We ran HSE06-D3(BJ) on r²SCAN+rVV10 geometries on a 0°-aligned CdCl2-on-GaSe heterobilayer in the AbbA CaB registry (stacking order: bottom → top, anions: uppercase, in-plane lattices: strained to match) (remark: not checked against measurements) and found that its electrostatic potential step Δφ across the slab (vacuum above minus below) is 58.2 mV.
We ran rev-vdW-DF2 on a bilayer of GaSe-type Ga2SeTe (Se-Ga-Ga-Te from the bottom) on ZrSe2 in AbC BaaB stacking (sites lettered from the bottom, anions in capitals, strained to a common lattice) (remark: not checked against measurements; rough, as the gap is nearly or fully closed) and found that its electrostatic potential step Δφ across the slab (vacuum above minus below) is 360.8 mV, its rigid-layer shear mode frequency is 11.8 cm^-1 and its rigid-layer breathing mode frequency is 26.8 cm^-1.
When a bilayer of SnSSe (S-Sn-Se from the bottom) on SnSe2 midway between AbC AbC and AbC BcA stacking (sites lettered from the bottom, anions in capitals, strained to a common lattice) is calculated with HSE06-D3(BJ) on r²SCAN+rVV10 geometries (remark: not checked against measurements), the electrostatic potential step Δφ across the slab (vacuum above minus below) is 287.7 mV.
When monolayer HfSSe on monolayer SnS2, Se-Hf-S from the bottom, in AbC CbA stacking (stacking order: bottom → top, anions: uppercase, in-plane lattices: strained to match) is calculated with optB86b-vdW (remark: not checked against measurements), the electrostatic potential step Δφ across the slab (vacuum above minus below) is -44.2 mV.
When a parallel bilayer of CdI2-type ZnBr2 on PtSe2 in AbC CaB stacking (stacking order: bottom → top, anions: uppercase, in-plane lattices: strained to match) is calculated with rev-vdW-DF2 (remark: not checked against measurements), the electrostatic potential step Δφ across the slab (vacuum above minus below) is 105.7 mV.
When a bilayer of H-MoSTe (Te-Mo-S from the bottom) on MoSe2 midway between AbA BcB and AbA CaC stacking (stacking order: bottom → top, anions: uppercase, in-plane lattices: strained to match) is calculated with optB86b-vdW (remark: not checked against measurements), the electrostatic potential step Δφ across the slab (vacuum above minus below) is -1321.4 mV.
When a bilayer of GaSe-type Ga2SSe (Se-Ga-Ga-S from the bottom) on PtSe2 in AbC AbbA stacking (stacking order: bottom → top, anions: uppercase, in-plane lattices: strained to match) is calculated with rev-vdW-DF2 (remark: not checked against measurements), the electrostatic potential step Δφ across the slab (vacuum above minus below) is -41.5 mV, the rigid-layer shear mode frequency is 15.9 cm^-1 and the rigid-layer breathing mode frequency is 23.8 cm^-1.
We ran rev-vdW-DF2 on a bilayer of GaSe-type GaInS2 (S-Ga-In-S from the bottom) on PtSe2 in AbC BaaB stacking (stacking order: bottom → top, anions: uppercase, in-plane lattices: strained to match) (remark: not checked against measurements) and found that its electrostatic potential step Δφ across the slab (vacuum above minus below) is -308.0 mV, its rigid-layer shear mode frequency is 15.8 cm^-1 and its rigid-layer breathing mode frequency is 26.7 cm^-1.
We ran optB86b-vdW on a bilayer of BiTeBr (Te-Bi-Br from the bottom) midway between AbC AcB and AbC BaC stacking (atomic planes listed from the bottom, A/B/C for anions and a/b/c for cations) (remark: not checked against measurements) and found that its electrostatic potential step Δφ across the slab (vacuum above minus below) is -1545.3 mV.
We ran HSE06-D3(BJ) on r²SCAN+rVV10 geometries on a single GaSe-type AlS layer on a single HfS2 layer in antiparallel orientation and AbC BaaB registry (stacking order: bottom → top, anions: uppercase, in-plane lattices: strained to match) (remark: not checked against measurements) and found that its electrostatic potential step Δφ across the slab (vacuum above minus below) is -4.8 mV.
When top-layer SnSSe (S-Sn-Se from the bottom) over bottom-layer GaSe, AbbA CbA stacking (stacking order: bottom → top, anions: uppercase, in-plane lattices: strained to match) is calculated with HSE06-D3(BJ) on r²SCAN+rVV10 geometries (remark: not checked against measurements), the electrostatic potential step Δφ across the slab (vacuum above minus below) is 262.2 mV.
We ran HSE06-D3(BJ) on r²SCAN+rVV10 geometries on a 0°-aligned MgBr2-on-GaSe heterobilayer in the AbbA CaB registry (stacking order: bottom → top, anions: uppercase, in-plane lattices: strained to match) (remark: not checked against measurements) and found that its electrostatic potential step Δφ across the slab (vacuum above minus below) is 94.9 mV.
We ran rev-vdW-DF2 on ZrSSe (Se/Zr/S, bottom to top) atop monolayer SnSe2, AbC BaC stacking (stacking order: bottom → top, anions: uppercase, in-plane lattices: strained to match) (remark: not checked against measurements) and found that its electrostatic potential step Δφ across the slab (vacuum above minus below) is -36.0 mV, its rigid-layer shear mode frequency is 16.3 cm^-1 and its rigid-layer breathing mode frequency is 31.4 cm^-1.
We ran HSE06-D3(BJ) on r²SCAN+rVV10 geometries on a 6-layer MoS2 stack with stacking sequence AbA CaC BcB CaC AbA BcB from bottom to top (atomic planes listed from the bottom, A/B/C for anions and a/b/c for cations) (remark: not checked against measurements) and found that its electrostatic potential step Δφ across the slab (vacuum above minus below) is -51.5 mV and its 2D electric polarization along the upward surface normal is -0.456 pC/m.
We ran HSE06-D3(BJ) on r²SCAN+rVV10 geometries on a bilayer of H-MoSTe (S-Mo-Te from the bottom) in AbA CbC stacking (sites lettered from the bottom, anions in capitals) (remark: not checked against measurements; rough, as the gap is nearly or fully closed) and found that its electrostatic potential step Δφ across the slab (vacuum above minus below) is 2936.5 mV.
We ran HSE06-D3(BJ) on r²SCAN+rVV10 geometries on a bilayer of GaSe-type Ga2SSe (Se-Ga-Ga-S from the bottom) on GaSe midway between AbbA BaaB and AbbA CbbC stacking (stacking order: bottom → top, anions: uppercase, in-plane lattices: strained to match) (remark: not checked against measurements) and found that its electrostatic potential step Δφ across the slab (vacuum above minus below) is -215.5 mV.